DFT results

Sc2TiRu3Si3 in Cm, As substituting for Si (next to 3 Ru, 4 Sc and 2 Ti), 1 in 9 / HSE / N(E) within ~0.4 eV of EF: 0.263 states/eV per atom
Ba2HgIn in Immm / HSE / N(E) within ~0.4 eV of EF: 0.677 states/eV per atom
GeAsSe, Si substituting for As in a sheet, 1 in 12 / HSE (remark: doubtful: it includes the strain energy of another functional's geometry) / ΔE_sub: 1.69 eV
Sn₄AsTe₇ in P3̄m1 / GGA-PBEsol / N(E) within ~0.4 eV of EF: 0.451 states/eV per atom
V₂FePt₆ in P6̄2m / SevenNet-0 (machine-learned potential) (remark: not the ground state) / ΔEf: -0.37 eV atom⁻¹
Sc₅Ru₄Pt in P4/mmm / GGA-PBEsol / theoretical band-gap energy: 0.00 eV
Ti₂V₃Fe in R3̄m, neutral Ti_V, 24-site supercell / r²SCAN / N(E) within ~0.4 eV of EF: 1.071 states/eV per atom
K₂PbMoWO₈ in R3m / vdW-DF (remark: doubtful) / me*: 1.65 m0